Calculated properties

M-phase (P21/c) Hf0.5Zr0.5O2 (100) film with 5 layers of metal ions and vacuum on both sides, clean surfaces, Hf and Zr occupying alternate lattice planes by one-shot HSE06 on r2SCAN+rVV10 orbitals and geometries (remark: not checked against measurements) → surface energy (mean of both faces) 1.94 J/m², energy relative to the bulk monoclinic (P21/c) phase 663.0 meV per cation
gaseous SnCpMe3, name: (cyclopentadienyl)trimethyltin by binary-encounter-Bethe (BEB) theory on Hartree-Fock orbitals with an ωB97M-V threshold (remark: not checked against measurements) → peak total electron-impact ionization cross section 23.9 Å², electron energy at the peak of the ionization cross section 70 eV
bare Ru(0001) slab, N atom (bonded to 2 H and C, and to Ru of the surface) of intact adsorbed aniline, surface concentration Γ = 0.99 nm⁻² by PBEsol ΔSCF on r2SCAN+rVV10 geometries (remark: its lab check passed, but had no case like this) → core-level N 1s binding energy (from the Fermi level, calibrated to one measured line) 400.53 eV
gaseous HfH2(SH), name: dihydrido(sulfanyl)hafnium by ωB97M-V//ωB97X-D3(BJ) (remark: not checked against measurements) → adiabatic electron affinity (the anion is rearranged) 3.39 eV
reduced-density amorphous InGaZnO4 (ρ = 4.75 g cm⁻³), Ga atom (bonded to 4 O; 3.53 Å from the defect) at an O vacancy holding one H (charge +1; as H on metal; the missing O was bonded to 2 In and 1 Ga; nearest metals Ga at 1.8 Å, In at 2.3 Å, In at 2.7 Å, Zn at 3.2 Å and In at 3.5 Å) by HSE06 on r2SCAN geometries (remark: such values missed their lab check; a learned potential made the glass) → quadrupole coupling C_Q of ⁷¹Ga 21.8 MHz
anatase TiO2:Hf (1 Hf_Ti per 8 f.u.), P2 film in (001) orientation, strained +2% along both in-plane directions by r2SCAN+rVV10 (remark: not checked against measurements) → share of O in the valence band edge 0.97, share of Ti in the conduction band edge 0.95
NH3* on Mo(110), supercell area of 1.12 nm² by rev-vdW-DF2 → mean adsorption energy per adsorbate (negative if bound) (0.9 per nm²) -1.12 eV, mean adsorption energy per adsorbate (negative if bound) (3.6 per nm²) -0.98 eV, mean adsorption energy per adsorbate (negative if bound) (5.3 per nm²) -0.83 eV, mean adsorption energy per adsorbate (negative if bound) (7.1 per nm²) -0.71 eV
aqueous reaction Si(CH3)2(OCH3)(CH2OC(O)(C(CH3)(=CH2))) + H2O → Si(OH)(CH3)2(CH2OC(O)(C(CH3)(=CH2))) + CH3OH, un-ionized molecules at 1 M in pure water, without explicit solvation by ωB97M-V/SMD//B3LYP-D4 (remark: checked against only a few measurements) → Gibbs energy of reaction at 25 °C -11.1 kJ/mol, electronic energy of reaction -2.1 kJ/mol